Computed values

With HISS, we obtain for Ir on Si's site in α-quartz SiO2 (P3221) (net spin 1 μB at charge -2 and 2 μB at charge -3, in a metastable form at charge -2) (remark: a lower electronic state was found; the spin is unsure; an unsure charge correction; such values missed their lab check) an emission width at 0 K (hole capture at charge -3) of 0.59 eV.